crystal	symmetry	system	method	remark	electron affinity χ [eV]	experiment
monoclinic AlTaO4	C2/c	(010) surface plane, d_slab = 15.0 Å	DFT-PBEsol	-	3.99	-
SiGe2N4	P21/m	(010) surface, 4.5 Å film	DFT-PBEsol	-	5.45	-
Cr2F3Cl3	-	Co substituting for Cr in a sheet, 25% Co	DFT-HSE06	doubtful	6.64	-
brookite (TiO2)	-	(010) surface plane, d_slab = 9.3 Å	DFT-PBE	-	5.22	TiO2 (rutile, P42/mnm): electron affinity = 3.9 eV (approximate)
trigonal Al6SbP2As3	P31m	(10-10) surface plane, d_slab = 12.0 Å	PW91	-	3.87	-
lonsdaleite (C)	P63/mmc	(10-11) surface, 6.8 Å film, hydrogen-capped	WC	-	0.77	-
In2PSb	R3m	(11-20) surface, 4.4 Å film	DFT-PBE	-	3.63	-
cubic TiCoBi	F-43m	(110) surface plane, d_slab = 6.3 Å	DFT (LDA)	-	4.39	-
4H-SiC	-	(10-10) surface plane, 10.7 Å layer with hydrogen surface passivation	DFT-HSE06	-	1.99	-
orthorhombic SnGe5	Imm2	(010) surface plane, 6.2 Å layer with hydrogen surface passivation	DFT-PBEsol	-	3.76	-
MoSeTe	-	sheet	DFT (LDA)	doubtful	4.37	-
Cd3Se2S	Imm2	(100) surface, 8.6 Å film	DFT-PBE	-	4.38	-
zinc-blende CuCl	F-43m	(110) surface, 11.2 Å film	DFT-PBE	-	3.96	-
beta-TaNO	P21/c	(001) surface, 7.7 Å film	TPSS	-	4.78	-
WS2	-	sheet	DFT-HSE06	-	3.50	-
W2Mo2S5Se3	-	I-on-Se substitution (I(Se)) (site 2 of 3) in a sheet, 16.7% I substitution	DFT-r2SCAN	doubtful	3.66	-
Al5PAs4	I-4	(100) surface, 4.5 Å film	HSE06@PBE	-	4.71	-
tetragonal Sr4As2O	I4/mmm	(100) surface plane, d_slab = 4.9 Å	PBE+D4	-	1.84	-
Na2CdCl4	Pbam	(010) surface, 17.7 Å film	DFT-PBEsol	-	3.36	-
rhombohedral Sc2O3	R-3c	(10-11) surface plane, d_slab = 8.8 Å	DFT-HSE06	-	1.57	-
BiSb3S6	-	sheet	PBE+D3(BJ)	doubtful	4.44	-
zinc-blende CdS	-	(110) surface plane, d_slab = 14.4 Å	DFT (LDA)	-	4.48	CdS (P63mc): electron affinity = 4.5 eV
rhombohedral CuInO2	R3m	(11-20) surface plane, d_slab = 3.5 Å	vdW-DF-cx	-	4.49	-
α-cristobalite SiO2	P4_32_12	(100) surface plane, d_slab = 5.0 Å	DFT-PBE	-	2.76	SiO2 (amorphous): electron affinity = 0.9 eV (298 K)